DFT results

Task: estimate the r²SCAN+rVV10 and r²SCAN result for AlGaMgTe2Se2 in No. 5 (remark: signs depend on the cell's orientation).
Answer: d34 -2.8 pC/N and d36 0.6 pC/N

Task: estimate the r²SCAN+rVV10 and r²SCAN result for wurtzite cadmium telluride (remark: signs depend on the cell's orientation).
Answer: d15 -7.2 pC/N, d31 -2.0 pC/N and d33 3.3 pC/N

Task: estimate the r²SCAN+rVV10 and r²SCAN result for GaMgAgSe3 in No. 8 (remark: signs depend on the cell's orientation).
Answer: d31 2.0 pC/N, d32 -2.2 pC/N, d33 0.3 pC/N and d35 5.0 pC/N

Q: What does r²SCAN+U and HSE06 give for CeB4O8H2Cl in No. 9 (remark: signs depend on the cell's orientation)?
A: The d11 is 0.7 pC/N, the d12 is -0.2 pC/N, the d13 is -1.6 pC/N, the d15 is 3.9 pC/N, the d24 is 0.2 pC/N and the d26 is 0.0 pC/N.

Q: What does r²SCAN and HSE06 give for Sr3Gd4O9 in R3 (remark: signs depend on the cell's orientation)?
A: The d11 is 1.1 pC/N, the d14 is 2.8 pC/N, the d15 is -7.0 pC/N, the d22 is -0.6 pC/N, the d31 is 1.1 pC/N and the d33 is -3.8 pC/N.

Q: What does PBEsol+U give for CuV5O12 in C2 (remark: signs depend on the cell's orientation)?
A: The d34 is -12.2 pC/N and the d36 is 0.8 pC/N.

Q: What does r²SCAN give for Bi2GeO5 in Cm (remark: signs depend on the cell's orientation)?
A: The d31 is 8.1 pC/N, the d32 is 11.9 pC/N, the d33 is -43.8 pC/N and the d35 is -24.2 pC/N.

Q: What does r²SCAN+rVV10 and r²SCAN give for CdHgS2 in No. 160 (remark: signs depend on the cell's orientation)?
A: The d15 is -12.6 pC/N, the d22 is -10.9 pC/N, the d31 is -5.9 pC/N and the d33 is 12.1 pC/N.

Q: What does r²SCAN give for GaPSeS3 in No. 1 (remark: signs depend on the cell's orientation)?
A: The d11 is 1.0 pC/N, the d12 is 0.6 pC/N, the d13 is -0.9 pC/N, the d14 is 1.1 pC/N, the d15 is 1.9 pC/N and the d16 is 0.3 pC/N.

Task: estimate the r²SCAN result for MgSnN2 in Pna21 (remark: signs depend on the cell's orientation).
Answer: d15 -6.4 pC/N, d24 -5.3 pC/N, d31 -3.4 pC/N, d32 -4.3 pC/N and d33 8.8 pC/N

Task: estimate the r²SCAN result for HgCu2SiSe2S2 in No. 5 (remark: signs depend on the cell's orientation).
Answer: d14 2.1 pC/N, d16 5.1 pC/N, d21 5.0 pC/N, d22 0.8 pC/N, d23 -4.8 pC/N and d25 -8.1 pC/N

Task: estimate the r²SCAN+rVV10 and r²SCAN result for CsSmSiS4 in P212121 (remark: signs depend on the cell's orientation).
Answer: d14 -0.5 pC/N, d25 2.2 pC/N and d36 -2.2 pC/N

Q: What does r²SCAN give for Sr4Sn4O11 in P1 (remark: signs depend on the cell's orientation)?
A: The d21 is 11.8 pC/N, the d22 is 0.2 pC/N, the d23 is 5.1 pC/N, the d24 is 2.3 pC/N, the d25 is -5.6 pC/N and the d26 is -27.9 pC/N.

Task: estimate the r²SCAN and HSE06 result for AlB12C2 in No. 8 (remark: signs depend on the cell's orientation).
Answer: d11 -1.8 pC/N, d12 1.0 pC/N, d13 1.4 pC/N, d15 -3.4 pC/N, d24 0.8 pC/N and d26 -2.6 pC/N

Task: estimate the r²SCAN+U and HSE06 result for WVMg2O6 in No. 1 (remark: signs depend on the cell's orientation).
Answer: d31 2.2 pC/N, d32 0.7 pC/N, d33 -2.7 pC/N, d34 -2.7 pC/N, d35 -2.6 pC/N and d36 1.2 pC/N

Task: estimate the r²SCAN result for CaBiO3 in R3 (remark: signs depend on the cell's orientation).
Answer: d11 -3.7 pC/N, d14 5.2 pC/N, d15 1.5 pC/N, d22 5.8 pC/N, d31 0.9 pC/N and d33 4.0 pC/N

Q: What does r²SCAN+rVV10 and r²SCAN give for GaInCu2Te4 in No. 82 (remark: signs depend on the cell's orientation)?
A: The d14 is -0.9 pC/N, the d15 is -0.3 pC/N, the d31 is -0.1 pC/N and the d36 is -0.3 pC/N.

Q: What does r²SCAN+U and HSE06 give for ZnCrTiP3O12 in No. 161 (remark: signs depend on the cell's orientation)?
A: The d15 is -0.3 pC/N, the d22 is 0.5 pC/N, the d31 is 0.0 pC/N and the d33 is -0.5 pC/N.

Q: What does r²SCAN give for Ba7Cl2F12 in No. 174 (remark: signs depend on the cell's orientation)?
A: The d11 is 3.2 pC/N and the d22 is 2.2 pC/N.

Q: What does r²SCAN give for hexagonal zinc(II) sulfide (remark: signs depend on the cell's orientation)?
A: The d15 is -3.7 pC/N, the d31 is -1.2 pC/N and the d33 is 1.9 pC/N.

Task: estimate the r²SCAN result for Y3CuGeS7 in P63 (remark: signs depend on the cell's orientation).
Answer: d14 1.8 pC/N, d15 6.3 pC/N, d31 23.1 pC/N and d33 -66.9 pC/N

Task: estimate the r²SCAN+rVV10 and r²SCAN result for potassium diselenide in No. 189 (remark: signs depend on the cell's orientation).
Answer: d11 -1.9 pC/N

Q: What does r²SCAN give for hafnium oxysulfide in No. 198 (remark: signs depend on the cell's orientation)?
A: The d14 is -9.4 pC/N.

Task: estimate the r²SCAN+rVV10 and r²SCAN result for LiBrO4·3H2O in No. 186 (remark: signs depend on the cell's orientation).
Answer: d15 0.4 pC/N, d31 -0.1 pC/N and d33 -3.7 pC/N

Task: estimate the r²SCAN+rVV10 and r²SCAN result for GaZnAgTe3 in No. 8 (remark: signs depend on the cell's orientation).
Answer: d11 0.1 pC/N, d12 -0.6 pC/N, d13 0.3 pC/N, d15 0.5 pC/N, d24 2.0 pC/N and d26 -4.6 pC/N

Task: estimate the r²SCAN result for ZrHf3O8 in No. 1 (remark: signs depend on the cell's orientation).
Answer: d31 0.0 pC/N, d32 -0.1 pC/N, d33 -0.1 pC/N, d34 -3.2 pC/N, d35 0.1 pC/N and d36 0.2 pC/N

Q: What does r²SCAN give for Ru2AsP3 in No. 6 (remark: signs depend on the cell's orientation)?
A: The d11 is -0.3 pC/N, the d12 is 0.3 pC/N, the d13 is 0.1 pC/N, the d15 is 0.1 pC/N, the d24 is -0.5 pC/N and the d26 is -0.6 pC/N.

Task: estimate the r²SCAN result for ZnNa2GeO4 in No. 7 (remark: signs depend on the cell's orientation).
Answer: d11 16.9 pC/N, d12 1.5 pC/N, d13 -14.5 pC/N, d15 1.4 pC/N, d24 -1.1 pC/N and d26 -14.9 pC/N

Q: What does r²SCAN give for HfCaSi2O7 in No. 5 (remark: signs depend on the cell's orientation)?
A: The d34 is -12.9 pC/N and the d36 is 3.3 pC/N.

Task: estimate the r²SCAN+U and HSE06 result for VIrIn7O8 in No. 216 (remark: signs depend on the cell's orientation).
Answer: d14 -11.3 pC/N

Task: estimate the r²SCAN+U and HSE06 result for V2TiMnO6 in No. 1 (remark: signs depend on the cell's orientation).
Answer: d31 -1.3 pC/N, d32 -0.9 pC/N, d33 1.2 pC/N, d34 -2.4 pC/N, d35 -0.6 pC/N and d36 0.5 pC/N

Task: estimate the r²SCAN+U and HSE06 result for Ti2CrAl2CuS8 in No. 8 (remark: signs depend on the cell's orientation).
Answer: d31 0.5 pC/N, d32 0.6 pC/N, d33 -0.5 pC/N and d35 1.4 pC/N